{"compound": "CuC10N2H6I4Br2", "space_group": "P-1", "method": "r²SCAN+rVV10", "formation energy per atom [eV/atom]": 0.06}
{"compound": "Mg-Pt-Zn compound Mg16PtZn12", "space_group": "Cm, no. 8", "method": "r²SCAN", "formation energy per atom [eV/atom]": -0.15}
{"compound": "NbMnAu2", "space_group": "P4/mmm", "method": "r²SCAN", "formation energy per atom [eV/atom]": -0.21}
{"compound": "sodium uranium zirconium sulfide Na2U2ZrS6", "space_group": "C2/m, no. 12", "method": "r²SCAN", "formation energy per atom [eV/atom]": -1.78}
{"compound": "Mg-Co-Ga compound Mg8CoGa2", "space_group": "C2/m, no. 12", "method": "r²SCAN", "formation energy per atom [eV/atom]": -0.02}
{"compound": "manganese indium tin chloride MnInSnCl5", "space_group": "C2/c, no. 15", "method": "r²SCAN+U+rVV10", "formation energy per atom [eV/atom]": -1.20}
{"compound": "Mn-Au-Zn compound MnAuZn2", "space_group": "Fm-3m, no. 225", "method": "r²SCAN", "formation energy per atom [eV/atom]": -0.19}
{"compound": "CeNiP", "space_group": "P63/mmc", "method": "r²SCAN", "formation energy per atom [eV/atom]": -1.27}
{"compound": "Ce2PaHfN4", "space_group": "P2/m", "method": "r²SCAN", "formation energy per atom [eV/atom]": -1.82}
{"compound": "Ta-Cr-Ni compound TaCrNi6", "space_group": "Pmm2, no. 25", "method": "r²SCAN", "formation energy per atom [eV/atom]": -0.15}
{"compound": "Sc-Au-Al compound Sc2AuAl", "space_group": "P4/mmm, no. 123", "method": "r²SCAN", "formation energy per atom [eV/atom]": -0.65}
{"compound": "yttrium manganese protactinium oxide YMn2PaO8", "space_group": "C2, no. 5", "method": "r²SCAN+U", "formation energy per atom [eV/atom]": -2.88}
{"compound": "C3H5N7O2", "space_group": "Cc, no. 9", "method": "r²SCAN+rVV10", "formation energy per atom [eV/atom]": -0.06}
{"compound": "K4Cu3H2As4O16", "space_group": "P2_1/c, no. 14", "method": "r²SCAN+U", "formation energy per atom [eV/atom]": -1.53}
{"compound": "Pt5Sb", "space_group": "Cmmm", "method": "r²SCAN", "formation energy per atom [eV/atom]": -0.10}
{"compound": "SrYAgSe3", "space_group": "Pnma", "method": "r²SCAN+rVV10", "formation energy per atom [eV/atom]": -1.75}
{"compound": "NpHBr6", "space_group": "C2/m, no. 12", "method": "r²SCAN+rVV10", "formation energy per atom [eV/atom]": -1.03}
{"compound": "TiMn7Ca7SrO24", "space_group": "R3m, no. 160", "method": "r²SCAN+U", "formation energy per atom [eV/atom]": -2.61}
{"compound": "Y-In compound Y8In", "space_group": "I4/mmm, no. 139", "method": "r²SCAN", "formation energy per atom [eV/atom]": -0.07}
{"compound": "yttrium indium chloride YInCl4", "space_group": "C2/c, no. 15", "method": "r²SCAN+rVV10", "formation energy per atom [eV/atom]": -2.13}
{"compound": "Ti-Al compound Ti2Al", "space_group": "Pnma, no. 62", "method": "r²SCAN", "formation energy per atom [eV/atom]": -0.34}
{"compound": "Ta-Nb-Mo compound TaNb14Mo", "space_group": "P4/mmm, no. 123", "method": "r²SCAN", "formation energy per atom [eV/atom]": -0.01}
{"compound": "zirconium niobium copper germanide ZrNbCu2Ge4", "space_group": "P4mm, no. 99", "method": "r²SCAN", "formation energy per atom [eV/atom]": -0.40}
{"compound": "yttrium indium oxide Y3InO6", "space_group": "Cmc2_1, no. 36", "method": "r²SCAN", "formation energy per atom [eV/atom]": -3.31}